Relaxed structures from a DFT study of Sb on Zn's site in MgZn7Se8 (F-43m)

They can include metastable forms and reference structures, such as a clean host or a free molecule. Learned potentials proposed many of the starting structures, and made any amorphous part.

A periodic cell (Mg8SbSe64Zn55, atomic moments summing to 0.5 μB), relaxed in r2SCAN:
128
Lattice="-11.4043 0 11.4043 0 11.4043 11.4043 -11.4043 11.4043 0" pbc="T T T"
Zn -8.57 8.57 0.011
Zn -0.015 2.852 2.838
Zn -8.557 5.707 2.849
Zn -11.402 8.568 2.84
Zn -8.566 11.403 2.839
Zn -5.71 2.856 2.853
Se -4.28 4.279 4.273
Se -7.132 7.13 4.273
Se -9.978 9.979 4.269
Se -12.836 12.833 4.27
Zn -14.194 8.66 5.644
Zn -2.855 2.855 5.698
Zn -5.706 5.705 5.699
Mg -0.001 5.699 5.7
Zn -8.557 8.555 5.699
Zn -11.402 11.412 5.688
Mg -5.708 11.403 5.693
Zn -8.652 14.202 5.65
Se -7.133 4.277 7.125
Se -4.28 7.128 7.123
Se -12.798 10.011 7.134
Se -10.009 12.797 7.137
Se -9.95 7.16 7.155
Se -7.164 9.946 7.155
Se -15.652 12.866 7.158
Se -12.867 15.648 7.158
Zn -5.708 2.854 8.549
Zn -2.854 5.706 8.549
Zn -5.71 8.551 8.549
Zn -14.253 11.422 8.549
Zn -14.202 5.717 8.609
Zn -8.556 5.708 8.551
Zn -11.395 8.557 8.554
Zn -0.02 8.568 8.551
Zn -17.17 8.662 8.617
Zn -8.553 11.398 8.557
Zn -5.722 14.203 8.609
Zn -11.414 14.255 8.55
Zn -8.666 17.172 8.62
Se -7.162 7.158 9.943
Se -9.942 9.941 9.948
Se -12.859 12.858 9.946
Se -15.649 15.646 9.939
Se -9.985 4.273 9.968
Se -12.784 7.137 10.022
Se -15.668 10.009 10.006
Se -4.28 9.981 9.965
Se -18.541 12.832 9.975
Se -7.136 12.781 10.024
Se -10.011 15.666 10.009
Se -12.837 18.536 9.974
Zn -8.571 2.849 11.393
Zn -11.381 5.693 11.427
Zn -14.251 8.556 11.411
Zn -8.551 8.555 11.406
Zn -2.86 8.563 11.39
Zn -17.117 11.406 11.398
Mg -11.401 11.399 11.404
Zn -5.691 11.381 11.428
Mg -0.015 11.407 11.397
Zn -8.553 14.25 11.412
Zn -14.252 14.257 11.387
Mg -17.109 17.099 11.402
Zn -11.401 17.118 11.394
Mg -5.709 17.112 11.403
Se -12.841 4.277 12.826
Se -9.975 7.131 12.832
Se -18.538 9.98 12.831
Se -7.131 9.974 12.833
Se -15.669 12.795 12.791
Se -4.28 12.839 12.828
Se -18.597 15.658 12.848
Se -12.794 15.671 12.79
Se -9.981 18.537 12.83
Se -15.666 18.59 12.845
Se -15.653 7.163 12.859
Se -12.859 9.943 12.862
Se -21.362 12.861 12.856
Se -9.944 12.856 12.862
Se -7.164 15.652 12.861
Se -12.872 21.353 12.857
Zn -17.161 14.195 14.148
Zn -14.185 17.17 14.139
Zn -14.25 11.399 14.25
Zn -2.857 11.417 14.245
Zn -11.395 14.252 14.249
Zn -14.259 5.71 14.255
Zn -8.531 5.759 14.278
Zn -5.759 8.531 14.277
Zn -17.109 8.557 14.252
Zn -11.401 8.555 14.253
Zn -8.552 11.404 14.253
Se -15.453 15.468 15.376
Se -12.864 7.161 15.645
Se -15.651 9.947 15.642
Se -18.575 12.864 15.637
Se -7.163 12.863 15.649
Se -9.949 15.65 15.644
Se -21.364 15.659 15.618
Se -12.859 18.576 15.636
Se -15.664 21.363 15.62
Se -9.976 9.975 15.673
Se -12.781 12.78 15.668
Se -18.527 18.528 15.694
Zn -8.538 8.537 17.056
Zn -14.258 8.554 17.099
Zn -11.381 11.38 17.114
Mg -5.705 11.402 17.109
Zn -14.198 14.199 17.084
Zn -8.555 14.258 17.101
Mg -11.408 17.107 17.101
Sb -16.668 16.658 17.531
Se -12.844 9.983 18.528
Se -9.986 12.839 18.532
Se -15.661 12.876 18.55
Se -12.874 15.653 18.556
Se -21.372 18.595 18.551
Se -18.6 21.368 18.555
Se -15.483 18.809 18.734
Se -18.824 15.481 18.753
Zn -14.27 11.414 19.945
Zn -8.573 11.419 19.96
Zn -11.417 14.261 19.952
Se -12.877 12.868 21.342
Se -15.658 15.656 21.341
Se -21.361 21.353 21.349
Se -18.58 18.58 21.358
Zn -14.265 14.264 22.803

A periodic cell (Mg4SbSe32Zn27, charge +3), relaxed in HSE06:
64
Lattice="0 11.4043 0 -11.4043 0 0 0 0 11.4043" pbc="T T T"
Zn -8.57 2.833 0
Zn -2.84 2.835 0
Zn -0.006 5.705 0.001
Zn -8.569 8.563 -0.001
Zn -5.699 11.398 0.002
Se -4.268 1.428 1.421
Se -7.156 4.248 1.421
Se -1.43 4.266 1.425
Se -9.976 7.137 1.42
Se -4.237 7.167 1.421
Se -7.138 9.974 1.425
Se -1.449 9.955 1.444
Se -9.949 1.455 1.456
Zn -5.813 2.752 2.746
Zn -8.654 5.59 2.744
Zn -2.754 5.815 2.749
Zn -5.589 8.65 2.75
Zn -2.83 0.006 2.825
Zn -0.004 2.836 2.835
Zn -11.398 8.574 2.825
Zn -8.568 11.4 2.835
Se -7.161 1.435 4.241
Se -9.969 4.243 4.241
Se -4.236 4.252 4.231
Se -7.152 7.168 4.231
Se -1.426 7.166 4.232
Se -4.238 9.978 4.233
Se -1.425 1.429 4.262
Se -9.975 9.978 4.262
Zn -8.664 2.74 5.596
Zn -2.755 8.649 5.584
Mg -5.696 0.003 5.691
Mg -11.402 5.708 5.691
Sb -5.714 5.69 5.709
Zn -0.006 11.398 5.693
Zn -2.749 2.75 5.81
Zn -8.653 8.654 5.808
Se -9.986 1.418 7.139
Se -4.237 7.167 7.146
Se -1.43 9.974 7.132
Se -4.246 1.434 7.157
Se -7.181 4.222 7.176
Se -1.425 4.248 7.151
Se -9.969 7.158 7.156
Se -7.156 9.978 7.151
Zn -0.005 2.833 8.566
Zn -2.749 5.589 8.649
Zn -0.004 8.563 8.563
Zn -5.814 8.654 8.648
Zn -8.57 11.398 8.565
Zn -2.84 11.399 8.564
Zn -5.6 2.739 8.66
Zn -8.664 5.803 8.659
Se -1.461 1.455 9.944
Se -9.949 9.942 9.944
Se -7.144 1.418 9.981
Se -4.246 4.242 9.966
Se -9.986 4.259 9.981
Se -1.425 7.136 9.97
Se -7.161 7.158 9.965
Se -4.268 9.978 9.971
Mg -11.398 0.005 11.393
Mg -5.696 5.708 11.397
Zn -2.83 8.574 11.393

A periodic cell (Mg4SbSe32Zn27, charge +2, net moment 1 μB), relaxed in HSE06:
64
Lattice="0 11.4043 0 -11.4043 0 0 0 0 11.4043" pbc="T T T"
Zn -8.563 2.84 0
Se -4.264 1.417 1.412
Se -7.156 4.248 1.432
Se -1.418 4.267 1.412
Se -9.987 7.139 1.412
Se -4.243 7.161 1.438
Se -7.137 9.986 1.412
Se -1.451 9.953 1.447
Se -9.947 1.457 1.453
Zn -5.775 2.766 2.762
Zn -0.003 2.84 2.838
Zn -8.638 5.629 2.762
Zn -2.777 5.766 2.772
Zn -5.638 8.627 2.772
Zn -0.004 8.563 2.835
Zn -8.564 11.401 2.838
Zn -2.841 11.4 2.835
Se -7.16 1.44 4.24
Se -9.964 4.244 4.24
Se -4.171 4.161 4.165
Se -7.243 7.233 4.165
Se -1.443 7.16 4.238
Se -4.244 9.961 4.239
Se -1.418 1.417 4.259
Se -9.987 9.986 4.259
Zn -8.641 2.763 5.627
Zn -2.778 8.626 5.632
Mg -5.697 0.002 5.694
Mg -11.402 5.706 5.694
Sb -5.701 5.703 5.697
Zn -0.003 11.401 5.693
Zn -2.767 2.767 5.77
Zn -8.637 8.636 5.769
Se -9.989 1.415 7.135
Se -1.418 9.986 7.13
Se -4.244 1.44 7.156
Se -7.23 4.173 7.225
Se -1.437 4.248 7.152
Se -9.963 7.159 7.155
Se -4.17 7.233 7.239
Se -7.155 9.966 7.151
Zn -5.632 2.764 8.636
Zn -0.005 2.84 8.558
Zn -2.767 5.629 8.634
Zn -8.64 5.771 8.636
Zn -5.774 8.637 8.634
Zn -0.002 8.562 8.558
Zn -8.564 11.398 8.558
Zn -2.842 11.401 8.559
Se -1.457 1.456 9.942
Se -9.948 9.947 9.942
Se -7.141 1.415 9.983
Se -4.244 4.244 9.96
Se -9.988 4.263 9.983
Se -1.416 7.14 9.982
Se -7.16 7.159 9.959
Se -4.264 9.988 9.982
Mg -11.399 0.004 11.396
Zn -2.842 2.839 11.402
Mg -5.698 5.706 11.398
Zn -0.002 5.705 11.401
Zn -8.565 8.562 11.401
Zn -2.839 8.564 11.403
Zn -5.699 11.402 11.402

A periodic cell (Mg4SbSe32Zn27, charge +1), relaxed in HSE06:
64
Lattice="0 11.4043 0 -11.4043 0 0 0 0 11.4043" pbc="T T T"
Mg -11.4 0.003 0.001
Zn -2.832 2.838 0.01
Mg -5.696 5.707 0.007
Zn -8.565 8.571 0.009
Zn -2.848 8.556 0.026
Se -4.252 1.398 1.407
Se -9.941 1.462 1.447
Se -7.157 4.247 1.449
Se -1.391 4.272 1.4
Se -10.006 7.152 1.406
Se -7.132 10.012 1.4
Se -4.249 7.155 1.474
Se -1.451 9.953 1.46
Zn -5.745 2.76 2.768
Zn -0.002 2.837 2.839
Zn -8.644 5.659 2.767
Zn -2.795 5.703 2.801
Zn -5.701 8.609 2.801
Zn -8.567 11.402 2.839
Zn -0.02 8.555 2.858
Zn -2.849 11.384 2.859
Se -4.12 4.053 4.121
Se -7.352 7.284 4.121
Se -7.159 1.44 4.242
Se -9.964 4.245 4.241
Se -1.398 1.398 4.261
Se -1.471 7.155 4.257
Se -4.248 9.932 4.257
Se -10.006 10.006 4.261
Sb -5.618 5.787 5.634
Zn -11.385 0.019 5.704
Zn -8.595 2.808 5.65
Zn -2.765 2.761 5.747
Mg -0.002 5.707 5.702
Zn -8.643 8.639 5.746
Zn -2.792 8.611 5.713
Mg -5.696 11.402 5.701
Se -9.966 1.437 7.135
Se -1.389 10.015 7.14
Se -4.236 1.44 7.164
Se -7.175 4.228 7.182
Se -1.447 4.249 7.162
Se -9.963 7.168 7.164
Se -7.155 9.956 7.162
Se -4.108 7.296 7.371
Zn -8.55 0.008 8.557
Zn -2.832 0.001 8.572
Zn -5.644 2.808 8.603
Zn -11.396 2.853 8.557
Zn -8.596 5.759 8.603
Zn 0.001 8.571 8.572
Zn -2.758 5.664 8.655
Zn -5.74 8.645 8.655
Se -1.44 1.465 9.947
Se -9.939 9.963 9.947
Se -7.126 1.435 9.975
Se -4.234 4.245 9.971
Se -9.969 4.278 9.975
Se -7.158 7.17 9.97
Se -1.393 7.152 10.016
Se -4.251 10.01 10.016
Zn -5.696 0.019 11.397
Zn -8.554 2.85 11.399
Zn -11.385 5.708 11.397

A periodic cell (Mg4SbSe32Zn27, net moment 1 μB), relaxed in HSE06 with forces of up to 0.11 eV/Å left:
64
Lattice="0 11.4043 0 -11.4043 0 0 0 0 11.4043" pbc="T T T"
Zn -2.852 2.833 0.008
Mg -5.71 5.693 0.002
Zn -2.867 8.536 0.03
Zn -8.57 8.55 0.009
Mg -0.01 11.392 0.012
Se -4.265 1.387 1.407
Se -1.384 4.254 1.387
Se -10.016 7.137 1.407
Se -7.148 10.018 1.388
Se -9.955 1.448 1.451
Se -7.163 4.239 1.462
Se -4.266 7.136 1.476
Se -1.465 9.937 1.468
Zn -5.765 2.741 2.799
Zn -8.662 5.637 2.798
Zn -2.798 5.674 2.799
Zn -5.728 8.605 2.799
Zn -0.005 2.832 2.855
Zn -0.027 8.536 2.869
Zn -8.57 11.397 2.854
Zn -2.867 11.375 2.868
Se -4.079 3.993 4.082
Se -7.411 7.324 4.08
Se -7.189 1.436 4.274
Se -1.406 1.386 4.267
Se -9.966 4.214 4.274
Se -1.474 7.137 4.268
Se -4.266 9.929 4.268
Se -10.016 9.997 4.267
Sb -5.256 6.148 5.255
Zn -11.382 0.02 5.711
Mg -5.71 -0.001 5.712
Mg 0.001 5.694 5.712
Zn -2.797 8.606 5.73
Zn -2.797 2.741 5.767
Zn -8.523 2.88 5.764
Zn -8.662 8.607 5.767
Se -9.973 1.43 7.137
Se -7.086 4.316 7.089
Se -1.385 10.018 7.15
Se -4.272 1.436 7.191
Se -1.46 4.239 7.165
Se -9.965 7.131 7.191
Se -7.164 9.942 7.166
Se -4.078 7.324 7.413
Zn -5.762 2.88 8.525
Zn -8.522 5.641 8.526
Zn -8.561 0.003 8.564
Zn -11.399 2.841 8.564
Zn -0.005 8.55 8.572
Zn -2.852 11.398 8.572
Zn -2.796 5.637 8.665
Zn -5.765 8.607 8.664
Se -7.133 1.429 9.976
Se -1.449 1.448 9.957
Se -4.272 4.214 9.969
Se -9.973 4.269 9.976
Se -7.188 7.131 9.968
Se -1.405 7.139 10.019
Se -9.954 9.952 9.956
Se -4.264 9.998 10.018
Zn -5.709 0.02 11.385
Zn -8.561 2.84 11.401
Zn -11.383 5.693 11.384

A periodic cell (Mg4SbSe32Zn27, charge -1), relaxed in HSE06 with forces of up to 0.11 eV/Å left:
64
Lattice="0 11.4043 0 -11.4043 0 0 0 0 11.4043" pbc="T T T"
Mg -0.017 0.001 0.021
Zn -8.543 2.844 0.007
Zn -2.835 2.821 0.025
Zn -11.4 5.699 0.048
Zn -8.577 8.604 0.047
Se -4.253 1.37 1.404
Se -7.126 4.224 1.439
Se -1.415 4.263 1.429
Se -9.998 7.141 1.427
Se -1.483 9.93 1.435
Se -7.12 10.036 1.405
Se -9.947 1.458 1.457
Se -4.23 7.151 1.47
Zn -5.639 2.804 2.822
Zn -8.593 5.643 2.769
Zn -0.053 8.537 2.837
Zn -5.708 8.577 2.796
Zn -8.558 -0.001 2.854
Zn -0.014 2.836 2.854
Zn -2.898 5.608 2.877
Zn -2.855 11.365 2.861
Se -7.408 7.333 4.062
Se -7.141 1.442 4.228
Se -4.248 4.148 4.217
Se -9.948 4.239 4.243
Se -1.465 7.117 4.226
Se -10.077 10.039 4.228
Se -1.414 1.395 4.258
Se -4.241 9.899 4.276
Zn -2.871 2.812 5.639
Mg -5.677 0.005 5.704
Zn -11.398 0.053 5.72
Zn -8.539 2.828 5.665
Mg -11.402 5.706 5.708
Zn -2.734 8.569 5.721
Zn -8.693 8.657 5.678
Sb -5.933 6.297 6.133
Se -9.961 1.456 7.133
Se -1.43 4.188 7.122
Se -7.268 10.049 7.102
Se -4.216 1.431 7.171
Se -9.96 7.161 7.176
Se -1.367 10.052 7.153
Se -7.236 4.184 7.269
Se -3.822 7.451 7.568
Zn -6.296 8.051 8.04
Zn -8.572 0.052 8.601
Zn -5.654 2.802 8.582
Zn -0.026 2.813 8.557
Zn -2.68 5.623 8.623
Zn -8.653 5.668 8.649
Zn -0.019 8.555 8.572
Zn -2.914 11.32 8.639
Se -4.385 9.899 9.92
Se -7.11 1.43 10.008
Se -1.47 1.427 9.951
Se -10.048 4.224 10.027
Se -4.209 4.236 9.957
Se -7.251 7.114 10.043
Se -9.956 9.969 9.962
Se -1.365 7.138 10.062
Zn -2.929 8.599 11.349
Mg -5.666 5.708 11.403
Zn -5.621 11.364 11.352

A periodic cell (Mg4SbSe32Zn27, charge +3), relaxed in DD-RSH-CAM:
64
Lattice="0 11.4043 0 -11.4043 0 0 0 0 11.4043" pbc="T T T"
Zn -8.568 2.835 0.002
Zn -0.006 5.704 0.001
Zn -5.7 11.398 0.002
Se -4.268 1.43 1.423
Se -7.145 4.259 1.415
Se -1.433 4.266 1.428
Se -9.974 7.136 1.422
Se -4.247 7.157 1.415
Se -7.138 9.97 1.428
Se -1.442 9.962 1.437
Se -9.955 1.449 1.451
Zn -5.812 2.756 2.749
Zn -8.65 5.591 2.747
Zn -2.831 0.005 2.826
Zn -0.002 2.838 2.836
Zn -2.757 5.815 2.753
Zn -11.399 8.573 2.825
Zn -5.589 8.646 2.753
Zn -8.566 11.402 2.836
Se -4.245 4.256 4.241
Se -7.148 7.158 4.24
Se -1.42 7.157 4.242
Se -4.247 9.984 4.242
Se -7.151 1.429 4.25
Se -1.427 1.431 4.262
Se -9.975 4.253 4.251
Se -9.973 9.976 4.262
Zn -8.661 2.743 5.596
Zn -2.759 8.645 5.584
Mg -5.696 0.004 5.69
Mg -11.401 5.708 5.69
Sb -5.713 5.691 5.708
Zn -0.005 11.398 5.694
Zn -2.752 2.753 5.809
Zn -8.649 8.651 5.808
Se -9.983 1.42 7.14
Se -4.256 1.429 7.147
Se -1.419 4.258 7.141
Se -9.975 7.148 7.146
Se -4.246 7.157 7.143
Se -7.145 9.984 7.14
Se -1.433 9.971 7.131
Se -7.172 4.231 7.168
Zn -0.007 2.834 8.564
Zn -2.753 5.59 8.646
Zn -0.003 8.562 8.561
Zn -5.813 8.651 8.645
Zn -8.569 11.396 8.564
Zn -2.841 11.401 8.562
Zn -5.601 2.742 8.658
Zn -8.661 5.802 8.656
Se -7.145 1.42 9.979
Se -1.456 1.448 9.951
Se -9.984 4.258 9.979
Se -4.256 4.252 9.971
Se -7.152 7.148 9.97
Se -1.427 7.136 9.969
Se -9.955 9.948 9.95
Se -4.268 9.977 9.969
Mg -11.397 0.006 11.393
Zn -2.841 2.836 11.403
Mg -5.696 5.708 11.396
Zn -8.567 8.562 11.402
Zn -2.831 8.573 11.394

A periodic cell (Mg4SbSe32Zn27, charge +2, net moment 1 μB), relaxed in DD-RSH-CAM with forces of up to 0.15 eV/Å left:
64
Lattice="0 11.4043 0 -11.4043 0 0 0 0 11.4043" pbc="T T T"
Zn -8.565 2.839 0.003
Zn -2.836 8.568 -0.001
Se -9.954 1.45 1.447
Se -4.262 1.416 1.411
Se -7.149 4.255 1.428
Se -1.417 4.266 1.412
Se -9.988 7.142 1.411
Se -4.248 7.156 1.432
Se -7.138 9.987 1.411
Se -1.443 9.961 1.439
Zn -5.772 2.766 2.761
Zn -0.002 2.838 2.836
Zn -8.639 5.631 2.76
Zn -2.777 5.764 2.771
Zn -5.64 8.627 2.771
Zn -0.005 8.566 2.832
Zn -8.566 11.402 2.835
Zn -2.838 11.399 2.833
Se -7.154 1.435 4.246
Se -9.969 4.25 4.246
Se -4.176 4.166 4.171
Se -7.238 7.228 4.17
Se -1.437 7.154 4.244
Se -4.25 9.966 4.244
Se -1.417 1.416 4.257
Se -9.988 9.987 4.257
Zn -8.643 2.761 5.63
Zn -2.778 8.626 5.633
Mg -5.697 0.003 5.694
Mg -11.401 5.707 5.694
Sb -5.702 5.702 5.699
Zn -0.004 11.4 5.69
Zn -2.766 2.766 5.767
Zn -8.637 8.638 5.766
Se -9.992 1.411 7.137
Se -1.432 4.255 7.144
Se -9.967 7.154 7.15
Se -7.149 9.971 7.144
Se -1.418 9.986 7.131
Se -4.25 1.436 7.15
Se -7.228 4.175 7.224
Se -4.174 7.229 7.235
Zn -5.635 2.761 8.638
Zn -0.008 2.838 8.559
Zn -2.765 5.631 8.635
Zn -8.642 5.768 8.638
Zn -5.771 8.639 8.634
Zn -0.001 8.564 8.56
Zn -8.566 11.395 8.559
Zn -2.839 11.402 8.56
Se -9.956 9.953 9.95
Se -7.144 1.411 9.987
Se -1.45 1.448 9.95
Se -4.25 4.25 9.964
Se -9.992 4.26 9.987
Se -1.415 7.142 9.983
Se -7.154 7.153 9.963
Se -4.262 9.989 9.983
Mg -11.398 0.005 11.396
Zn -2.84 2.837 11.4
Mg -5.697 5.707 11.398
Zn -0.002 5.707 11.402
Zn -8.567 8.564 11.399
Zn -5.696 11.401 11.402

A periodic cell (Mg4SbSe32Zn27, charge +1), relaxed in DD-RSH-CAM:
64
Lattice="0 11.4043 0 -11.4043 0 0 0 0 11.4043" pbc="T T T"
Mg -11.4 0.003 0.001
Zn -2.833 2.837 0.01
Mg -5.695 5.709 0.008
Zn -8.567 8.57 0.01
Zn -2.851 8.553 0.029
Se -4.252 1.396 1.409
Se -9.946 1.458 1.441
Se -7.15 4.253 1.444
Se -1.39 4.272 1.399
Se -10.008 7.151 1.408
Se -7.132 10.013 1.398
Se -4.257 7.146 1.474
Se -1.445 9.958 1.453
Zn -5.748 2.758 2.768
Zn -0.003 2.835 2.84
Zn -8.646 5.656 2.768
Zn -2.798 5.697 2.804
Zn -5.707 8.605 2.804
Zn -8.568 11.401 2.84
Zn -0.023 8.553 2.86
Zn -2.851 11.38 2.861
Se -4.125 4.046 4.127
Se -7.358 7.279 4.126
Se -7.154 1.43 4.248
Se -9.974 4.25 4.248
Se -1.4 1.396 4.262
Se -1.471 7.147 4.266
Se -4.257 9.933 4.266
Se -10.008 10.004 4.262
Zn -8.586 2.817 5.649
Sb -5.603 5.802 5.62
Zn -11.382 0.022 5.706
Mg -0.003 5.708 5.701
Zn -2.796 8.608 5.718
Mg -5.695 11.4 5.701
Zn -2.765 2.76 5.75
Zn -8.645 8.638 5.75
Se -9.96 1.444 7.133
Se -1.388 10.016 7.14
Se -4.242 1.431 7.159
Se -7.151 4.253 7.158
Se -1.442 4.255 7.156
Se -9.973 7.161 7.159
Se -7.148 9.962 7.155
Se -4.113 7.29 7.377
Zn -8.55 0.009 8.556
Zn -2.832 -0.001 8.574
Zn -5.642 2.816 8.594
Zn -11.395 2.854 8.556
Zn -8.587 5.761 8.594
Zn 0 8.571 8.574
Zn -2.759 5.66 8.657
Zn -5.743 8.645 8.657
Se -7.125 1.441 9.968
Se -1.434 1.459 9.953
Se -9.963 4.279 9.968
Se -4.241 4.25 9.98
Se -7.153 7.163 9.98
Se -1.395 7.152 10.019
Se -9.944 9.97 9.953
Se -4.252 10.009 10.019
Zn -5.697 0.022 11.394
Zn -8.552 2.851 11.398
Zn -11.382 5.706 11.393

A periodic cell (Mg4SbSe32Zn27, net moment 1 μB), relaxed in DD-RSH-CAM:
64
Lattice="0 11.4043 0 -11.4043 0 0 0 0 11.4043" pbc="T T T"
Zn -2.851 2.829 0.013
Mg -5.708 5.695 0.004
Zn -2.866 8.537 0.029
Zn -8.573 8.551 0.013
Mg -0.008 11.394 0.01
Se -9.959 1.443 1.449
Se -4.268 1.383 1.411
Se -1.381 4.257 1.384
Se -10.02 7.135 1.411
Se -7.145 10.021 1.384
Se -7.162 4.241 1.456
Se -4.269 7.133 1.473
Se -1.459 9.944 1.461
Zn -5.771 2.737 2.797
Zn -8.666 5.632 2.797
Zn -2.798 5.673 2.801
Zn -5.729 8.604 2.8
Zn -0.01 2.829 2.854
Zn -0.027 8.537 2.868
Zn -8.574 11.392 2.853
Zn -2.866 11.376 2.868
Se -4.082 3.984 4.084
Se -7.419 7.321 4.083
Se -7.188 1.424 4.276
Se -1.409 1.383 4.27
Se -9.978 4.215 4.276
Se -1.471 7.133 4.272
Se -4.269 9.932 4.272
Se -10.019 9.994 4.27
Sb -5.231 6.173 5.233
Zn -11.377 0.026 5.712
Mg -0.001 5.695 5.71
Zn -2.798 8.605 5.732
Mg -5.707 11.401 5.71
Zn -2.795 2.737 5.773
Zn -8.518 2.884 5.759
Zn -8.665 8.607 5.772
Se -9.965 1.437 7.138
Se -7.073 4.33 7.075
Se -1.381 10.021 7.147
Se -4.274 1.424 7.19
Se -1.453 4.241 7.164
Se -9.978 7.129 7.19
Se -7.161 9.949 7.164
Se -4.081 7.321 7.42
Zn -5.756 2.884 8.521
Zn -8.518 5.646 8.521
Zn -8.563 0.004 8.566
Zn -11.398 2.839 8.566
Zn -0.01 8.551 8.576
Zn -2.851 11.392 8.576
Zn -2.795 5.632 8.668
Zn -5.77 8.608 8.668
Se -7.135 1.437 9.967
Se -1.447 1.443 9.962
Se -4.273 4.215 9.981
Se -9.965 4.267 9.967
Se -7.187 7.129 9.981
Se -1.409 7.135 10.022
Se -9.959 9.956 9.962
Se -4.267 9.994 10.022
Zn -5.71 0.025 11.38
Zn -8.564 2.839 11.4
Zn -11.377 5.692 11.38

A periodic cell (Mg4SbSe32Zn27, charge -1), relaxed in DD-RSH-CAM with forces of up to 0.14 eV/Å left:
64
Lattice="0 11.4043 0 -11.4043 0 0 0 0 11.4043" pbc="T T T"
Mg -0.019 0.001 0.02
Zn -8.544 2.845 0.005
Zn -2.832 2.818 0.027
Zn -11.401 5.697 0.048
Mg -5.667 5.704 0.003
Zn -8.579 8.599 0.05
Se -4.252 1.364 1.4
Se -7.121 4.224 1.437
Se -1.417 4.263 1.432
Se -10.004 7.135 1.425
Se -1.489 9.93 1.421
Se -7.124 10.034 1.408
Se -9.954 1.453 1.451
Se -4.231 7.14 1.469
Zn -5.636 2.8 2.82
Zn -8.598 5.634 2.763
Zn -0.057 8.535 2.833
Zn -5.706 8.572 2.794
Zn -0.019 2.831 2.854
Zn -2.903 5.602 2.89
Zn -8.565 11.399 2.857
Zn -2.855 11.363 2.861
Se -7.421 7.335 4.053
Se -7.137 1.436 4.227
Se -9.955 4.237 4.244
Se -4.274 4.158 4.23
Se -1.46 7.112 4.235
Se -10.085 10.035 4.229
Se -1.419 1.392 4.263
Se -4.246 9.901 4.28
Zn -2.873 2.822 5.634
Mg -5.676 0.007 5.702
Zn -11.391 0.061 5.72
Zn -8.535 2.828 5.662
Mg -11.4 5.705 5.708
Zn -2.735 8.569 5.72
Zn -8.686 8.656 5.688
Sb -5.916 6.324 6.139
Se -9.963 1.466 7.134
Se -1.425 4.191 7.113
Se -7.256 10.059 7.103
Se -1.36 10.052 7.144
Se -4.213 1.425 7.163
Se -9.967 7.16 7.172
Se -7.228 4.194 7.257
Se -3.804 7.441 7.57
Zn -6.217 8.104 8.097
Zn -8.575 0.056 8.597
Zn -5.648 2.807 8.571
Zn -0.033 2.811 8.558
Zn -2.676 5.611 8.632
Zn -8.645 5.672 8.642
Zn -0.02 8.558 8.571
Zn -2.921 11.303 8.628
Se -4.417 9.896 9.915
Se -7.113 1.439 9.996
Se -1.476 1.412 9.951
Se -10.047 4.221 10.027
Se -4.213 4.236 9.966
Se -9.956 9.975 9.967
Se -7.244 7.107 10.051
Se -1.361 7.134 10.06
Zn -2.938 8.589 11.332
Zn -5.64 11.372 11.352

A periodic cell (Mg4SbSe32Zn27, atomic moments summing to 0.5 μB), relaxed in r2SCAN:
64
Lattice="0 11.4043 0 -11.4043 0 0 0 0 11.4043" pbc="T T T"
Zn -5.686 0.03 0.026
Zn -2.837 2.831 0.012
Zn -0.029 5.694 0.028
Se -4.266 1.434 1.436
Se -7.141 4.217 1.428
Se -1.435 4.271 1.432
Se -10.002 7.136 1.378
Se -4.218 7.149 1.443
Se -1.446 9.95 1.443
Se -7.13 10.006 1.376
Se -9.947 1.452 1.451
Zn -8.628 5.627 2.733
Zn -0.016 2.833 2.836
Zn -11.399 8.552 2.831
Zn -5.663 8.6 2.754
Zn -8.556 11.389 2.829
Zn -2.838 11.402 2.835
Zn -5.663 2.874 2.876
Zn -2.888 5.652 2.884
Se -7.378 7.322 3.969
Se -7.147 1.436 4.211
Se -9.948 4.225 4.226
Se -1.445 7.147 4.215
Se -4.231 9.931 4.229
Se -1.438 1.433 4.263
Se -4.299 4.279 4.296
Se -10.023 10.024 4.254
Zn -8.608 2.749 5.638
Zn -0.028 0.03 5.684
Zn -2.879 2.874 5.659
Mg -11.399 5.699 5.688
Zn -8.619 8.606 5.671
Zn -2.757 8.597 5.659
Mg -5.69 11.401 5.689
Sb -6.115 6.151 6.115
Se -9.994 1.389 7.128
Se -4.213 1.437 7.145
Se -1.431 4.216 7.138
Se -9.929 7.146 7.143
Se -7.138 9.919 7.136
Se -1.379 10.005 7.126
Se -7.315 4.016 7.313
Se -3.971 7.323 7.377
Zn -11.383 8.537 8.537
Zn -8.536 11.374 8.531
Zn -5.64 2.749 8.607
Zn -11.397 2.828 8.551
Zn -2.734 5.626 8.624
Zn -8.614 5.677 8.611
Zn -5.672 8.607 8.618
Zn -2.831 11.389 8.553
Se -1.452 1.451 9.945
Se -4.227 4.225 9.946
Se -7.145 7.146 9.926
Se -9.929 9.932 9.927
Se -7.132 1.388 9.992
Se -10.021 4.257 10.019
Se -1.38 7.135 9.998
Se -4.254 10.025 10.022
Zn -8.554 2.828 11.394
Mg -5.689 5.699 11.397
Zn -8.54 8.536 11.38
Zn -2.832 8.55 11.396
Mg -11.387 11.395 11.386
